DFT results

| Compound | Space group | Case | Theory | Result |
|---|---|---|---|---|
| Sb3In2 | P-3m1 | (10-11) surface, 10.7 Å film | PET-OMAD-S (machine-learned potential) | E_surf 0.40 J/m2 |
| SrCu2O2 | No. 141 | - | r2SCAN | formation energy -1.55 eV atom⁻¹ |